DFT results

r2SCAN meta-GGA run on NaSiVO5 [C2/c] finished: magnetic moment = 0.0 μB per atom
DFT-LDA run on monoclinic Zr₄Cr₃N₇ [C2/m], uniaxially strained by -1% along [100] finished: magnetic moment = 0.5 μB per atom
DFT (PBE) run on B1 NdTe finished: magnetic moment = 1.9 μB per atom
r²SCAN+rVV10 run on monoclinic Bi₂RuFeO₆ [C2/m], 1.5 GPa finished: magnetic moment = 0.6 μB per atom
DFT (PBE) run on orthorhombic Zr₂VRu₃Si₃ [Amm2], +1.2% biaxial strain parallel to (001) finished: magnetic moment = 0.1 μB per atom
HSE06 hybrid DFT run on triclinic H₁₂CuSnN₂O₆ [P1̄], +1.5% biaxial strain parallel to (100) finished: magnetic moment = 0.0 μB per atom
DFT-LDA run on tetragonal Fe₂CoNi [P4/mmm], uniaxially strained by +1% along [001] finished: magnetic moment = 1.9 μB per atom
DFT (PBE) run on trigonal TiZrCrN₃ [P3m1] finished: magnetic moment = 0.0 μB per atom
r2SCAN meta-GGA run on tetragonal TiSiGeNbO₈ [I4̄m2] finished: magnetic moment = 0.1 μB per atom
HSE06@PBE run on triclinic Ba₂LaRuO₆ [P1̄], 5 GPa finished: magnetic moment = 0.3 μB per atom
DFT (PBE) run on rhombohedral LaFeO₃ [R3̄c], AFM, alternating (0001) planes finished: magnetic moment = 0.0 μB per atom [experimental value: LaFeO3 (orthorhombic perovskite, Pnma): saturation moment per atom 0.0088 μB (single crystal, in a saturating field, weak ferromagnetic moment of canted antiferromagnet, bulk)]
PBE+U run on hexagonal Cu₄Ga₂O₇ [P6₃/mmc] finished: magnetic moment = 0.3 μB per atom
PBE+U run on orthorhombic Eu₂Rh₄Pt₃In₁₆ [Cmmm] finished: magnetic moment = 0.6 μB per atom
DFT (PBEsol) run on hexagonal IrCo₃ [P6̄m2] finished: magnetic moment = 0.0 μB per atom
DFT (PBE) run on tetragonal Mn₄Zr₃Si₆ [I4/mmm] finished: magnetic moment = 0.6 μB per atom
DFT (PBEsol) run on trigonal Mo₂NiCo [P3m1], cell parameters taken from Mo₂RuCo finished: magnetic moment = 0.2 μB per atom